- intermetallic Ca2Cu3, (10-10) film, about 11 Å thick, with europium in place of the outermost calcium: r2SCAN net magnetic moment μ 1.02 Bohr magnetons per atom
- VO2, (110) film, about 13 Å thick, with Se for the outermost O: HSE06 net magnetic moment μ 0.38 Bohr magnetons per atom
- intermetallic Pd4Ni5 (#139), (110) face, film 11.0 angstroms in thickness: SOGGA net magnetic moment μ 0.57 Bohr magnetons per atom
- HfVO4 (P21/c): HISS net magnetic moment μ 0.17 Bohr magnetons per atom